Computed values

| Crystal | Symmetry | Method | Result |
|---|---|---|---|
| ordered In$_{0.5}$Ga$_{0.5}$N | P3m1, #156 | GFN1-xTB (tight binding) | volume 15.0 Å³ per atom |
| HfN$_4$Nb$_2$Ta | P3m1, #156 | r²SCAN+rVV10 | average DOS within approximately ±0.4 eV of the Fermi level 0.228 states/eV per atom |